DFT results

4H-SiC [P63mc], B on Si's site next to Ga on Si's site, 4H polytype, charge 0, C1 symmetry by PBEsol at r2SCAN's lattice => smallest bond length r(B–C) at the defect centre (96-site cell, one-point Brillouin-zone sampling) 1.663 Å